First-principles data

Compound	Space group	Theory	Volume per atom [A^3/atom]
GaAl4N2As3	I-4m2	r2SCAN-L	17